Computed values

Within DFT (PBEsol), NbZrO4 in R-3m, #166 (uniaxial strain ∥ [11-20]: -1.5%) is found to have an electronic density of states near the Fermi level (within about 0.2 eV) of 0.918 states/eV per atom, an E_strain of 1.247 meV/atom and a σ_uniaxial (tensile > 0) of -2.204 GPa.

Within DFT-LDA, half-Heusler BiNiEr is found to have an electronic density of states near the Fermi level (within about 0.2 eV) of 5.771 states/eV per atom, an average Fermi velocity of 0.320 10⁵ m/s, a near-E_F spin polarization of -96.86 % and a largest local magnetic moment (spin contribution) of 2.660 Bohr magnetons.

Within LAK, NbSiC2 in P3m1, #156 is found to have an electronic density of states near the Fermi level (within about 0.2 eV) of 0.192 states/eV per atom.

Cd2Hg2SeTe3 in Pmmm, #47 was studied in r2SCAN meta-GGA (remark: doubtful), where its electronic density of states near the Fermi level (within about 0.2 eV) equals 0.370 states/eV per atom.